According to PBEsol+D3(BJ), Sb2O5 (antimony(V) oxide) (Cmcm) has a calculated largest E_g near the Fermi energy of 0.388 eV and a calculated energy gap between occupied and unoccupied states of 0.388 eV. As measured, Sb2O5 (phase not stated) has a band gap of 3.0 eV (anodic passive film on the metal).
At the PBE level, a neutral Se vacancy (next to 1 Ta and 2 W) in a sheet of TaWSe4 (36-atom simulation cell) shows a DOS within ~0.4 eV of E_F of 0.467 states/eV per atom.
According to PBE, the (11-20) surface of GaInSb2 (P3m1) (6.6 Å thin film) has an ionisation energy of 4.88 eV.
According to PBE, the (110) surface of CrAu4 (I4/m) (13.9 Å thin film) has a calculated VBM–CBM gap of 0.00 eV.
At the PBEsol level, the (010) surface of CuAl3 (C2/m) (4.2 Å thin film) shows an average nearest-neighbor distance of 2.642 Å, a separation of the film's two opposite outermost atomic planes of 2.902 Å and a shortest interatomic distance d_min of 2.451 Å.
According to HSE06@PBE, CsRbSnBr6 (F-43m) (remark: doubtful) has a calculated largest E_g near the Fermi energy of 2.296 eV.
At the optB88-vdW level, a neutral B interstitial in alpha-B (R-3m) (48-atom cell, from the pure elements) (remark: doubtful: it includes the strain energy of another functional's geometry) shows a defect formation enthalpy ΔH_f of 5.26 eV.
According to LDA, the (111) surface of Cs2TeCl6 (cesium tellurium chloride) (Fm-3m) (11.6 Å thin film) has an electron affinity (EA) of 3.84 eV.
According to rev-vdW-DF2, a neutral Mo-on-Te antisite (next to 3 Mo) in WMoTe4 (P-6m2) (24-atom simulation cell) has a mean outward displacement of first-shell atoms from the defect site of -0.155 Å and a greatest distance moved by any host atom of 0.158 Å.
According to rev-vdW-DF2, a 2D sheet of HfZrO4 (HZO) (C2/m) (2 layers thick) has a calculated smallest valence-to-conduction band gap at the same k-point of 4.414 eV.
At the PBEsol level, Ti3Nb2N5 (I4/mmm) shows a cell parameter a of 3.025 Å, a length of lattice vector c of 21.46 Å, a density ρ of 6.758 g/cc, an average nearest-neighbor distance of 2.102 Å and a shortest interatomic distance d_min of 2.035 Å.
At the PBE level, the (001) surface of beta-iron monoboride (Pnma) (8.0 Å thin film) shows a surface energy σ of 2.74 J/m2.